Calculated properties

otherwise bare (10-10) surface of β-Si3N4 with 4.5 Cl adatoms per nm², 1.32 nm² cell by r2SCAN+rVV10 (remark: a rebuilt layer, which a real surface needn't reach; from a provisional projection) → ⟨ICOHP⟩ of intact Si–N back bonds, before modification, surface Si sites taking up 1 added Cl -9.27 eV, back-bond strength as mean ICOHP after modification, intact Si–N bonds of surface Si bonded to 1 added Cl -7.92 eV
In-Ga-Zn oxide (amorphous, 2:3:1 metal atomic ratio), O atom (bonded to 1 In, 1 Ga and 2 Zn; to 1 In, 1 Ga and 1 Zn without the defect; 2.86 Å from the defect) at interstitial H (charge -1; as a hydroxyl; nearest metals Zn at 2.4 Å, In at 2.5 Å, In at 2.5 Å, In at 2.6 Å and In at 2.9 Å) by r2SCAN meta-GGA (remark: such values missed their lab check; a learned potential made the glass; metals trap two of the electrons, and in HSE06 such forms are almost never as stable as charge +1; includes a lasting rearrangement of the glass) → NQCC C_Q for ¹⁷O -3.62 MHz, electric-field-gradient (EFG) asymmetry η 0.54